Simulation summary

AlB₃N₂Sb₂ [#25] | rev-vdW-DF2 | density of states within about 0.2 eV of the Fermi level 0.109 states/eV per atom
W4Se3Te5 [Pm], +0.5% biaxial strain in the (001) plane | DFT-LDA | calculated band gap 0.00 eV